| formula | space group | case | method | result |
|---|---|---|---|---|
| Mg-Pd compound MgPd2 | Pnma, no. 62 | - | DFT (r2SCAN) | electronic DOS in a window of about ±0.4 eV centered on the Fermi energy 0.316 states/eV per atom |
| titanium tantalum germanide (Ti3Ta3Ge4) | C2, no. 5 | - | DFT (PBEsol) | electronic DOS in a window of about ±0.4 eV centered on the Fermi energy 0.393 states/eV per atom |
| Y-Pd-Ga compound YPd3Ga4 | P4/mmm, no. 123 | silver-for-palladium substitution (AgPd) (8-fold site), doped with 16.7% silver | DFT (r2SCAN) | electronic DOS in a window of about ±0.4 eV centered on the Fermi energy 0.438 states/eV per atom |
| MnSbTe | - | neutral tellurium on the antimony site (TeSb) in a sheet, 36 atoms per supercell | DFT (r2SCAN) | electronic DOS in a window of about ±0.4 eV centered on the Fermi energy 0.428 states/eV per atom; DOS spin polarization near E_F 17.26 %; net spin magnetic moment per cell 35.71 Bohr magnetons; largest local magnetic moment (spin contribution) 3.518 Bohr magnetons |